According to MACE-MPA-0 (machine-learned potential), L12 TiPd3 (-3.6% uniaxial strain along [111]) has an energy relative to the unstrained cell of 18.61 meV/atom and a uniaxial stress, positive in tension of -11.00 GPa.
According to DFT-r2SCAN, YScGaN3 (Imm2) (at 2.5 GPa) has a longest distance from Ga to its first shell of neighbours of 2.336 Å and a change in volume of -1.250 %.